SevenNet-l3i5 (machine-learned potential) gives Y2Si2S7 [C2/m] an energy of formation of -1.17 eV per atom.